Calculated properties

MnCo2Ga3 (space group P4/mmm, tetragonal), neutral missing cobalt atom (V_Co), 24-atom cell, from the pure elements; DFT-PBEsol; defect formation energy 0.49 eV
ordered Na0.8Li0.2I (space group R-3m, rhombohedral), neutral missing iodine atom (V_I) (site 2 of 3), 30-atom cell; DFT-PBEsol; net spin moment of the cell 1 μB; largest spin moment on one atom 0.034 μB
CaLa2Cu4Si4 (space group Immm, orthorhombic), neutral missing lanthanum atom (V_La), 33-atom cell, from the pure elements; DFT-PBEsol; defect formation energy 4.65 eV
(110) La5NS4 surface (space group I4/mmm, tetragonal), 8.6 Å film; DFT-HSE06; density of states within about 0.2 eV of the Fermi level 0.281 states/eV per atom
beta-strontium cyanamide, germanium replacing nitrogen (Ge_N), 1 in 16; WC; net spin moment of the cell 1 μB; largest spin moment on one atom 0.509 μB
eldfellite (NaFeS2O8); r2SCAN+rVV10 (remark: not the ground state); largest spin moment on one atom 4.085 μB
TaNbCAs (space group P-3m1), Ge substituting for As, 1 in 8; r2SCAN+SOC; substitution energy 0.62 eV
wurtsalt ZnZrN2, phosphorus replacing nitrogen (P_N) (6-fold site), 1 in 18; DFT-PBEsol; substitution energy 1.29 eV
BaIr4Si4 (space group I4/m, tetragonal), antimony replacing silicon (Sb_Si), 1 in 12; HSE03; density of states within about 0.4 eV of the Fermi level 0.251 states/eV per atom
La2NiSb (space group Pnma, orthorhombic); SevenNet-0 (machine-learned potential); bulk modulus 56 GPa
(100) FrAgF5 surface (space group C2/m, monoclinic), 8.9 Å film; DFT-HSE06; calculated band gap 0.00 eV
(110) TaCoCuAl surface (space group F-43m, cubic), 10.5 Å film; DFT-r2SCAN; mean distance to the nearest neighbour 2.473 Å; distance between the film's outermost nuclei 9.152 Å; shortest distance between two atoms 2.390 Å